DFT-r2SCAN gives Si-substituted GaAlAs$_{2}$ (P-4m2, 12.5% of the Al sublattice, dopant concentration 1.4×10²¹ cm⁻³) (chemically ordered alloy, ordered neutral dopants, lattice constants fixed at pristine r2SCAN values, dopant site symmetry -42m) (remark: not checked against measurements) an average first-shell distance around silicon of 2.397 Å, a magnitude of the Si off-centring from the lattice site of 0.00 Å and an average bond length of the replaced host atom before doping of 2.454 Å.
RPBE on rescaled r²SCAN geometries gives F trapped at a vacancy of Hf in HfB$_{2}$ (P6/mmm, No. 191) (F coordinated by 6 B and 2 Hf) (remark: not checked against measurements) a binding energy E$_{b}$ between the vacancy and the F interstitial (zero-point vibrations omitted, positive if binding is favourable) of 3.13 eV and a F–vacancy binding energy (relative to interstitial F, positive for attraction, with r2SCAN ZPE correction) of 3.17 eV.
ωB97M-V/SMD//B3LYP-D4 predicts that the first transition state in the aqueous oxidation of the Si-Ge bond of Si(OH)3-Ge(GeH3)3 (a cluster model of SiGe) by peracetic acid (3 further explicit waters, etchant at 1 mol/L, multistep oxidation; at this point: Si-O forms and H transfer) has a Wiberg bond order (WBO) of the silicon–germanium bond to the leaving group of 0.82, an IAO charge on the central Si atom of 1.58 e, a net atomic charge of the leaving Ge from IAO population analysis of -0.24 e and a bond order (Wiberg) of the nascent Si–O bond of 0.30.
RPBE on r²SCAN geometries predicts that Fe on Mo's site in MoP (P-6m2) (remark: not checked against measurements) has a solution energy of Fe relative to bulk Fe and bulk Mo of 1.13 eV.